- decomposition of adsorbed AlH(N(CH3)3) to adsorbed Al(N(CH3)3) and an adsorbed hydrogen atom on the Al/Ru-terminated (110) surface of RuAl: RPBE//rev-vdW-DF2 energy barrier for the surface reaction from the adsorbed initial state 0.04 eV
- the reaction MeCpH* → (MeCp)* + H* on Si-terminated HfSi(210) (axes b < c < a), MeCpH: 1-methylcyclopentadiene: RPBE//rev-vdW-DF2 (remark: the saddle is mainly another motion than the bond's breaking; the reactant is unbound in this method, so this means little) energy barrier for the surface reaction from the adsorbed initial state 0.42 eV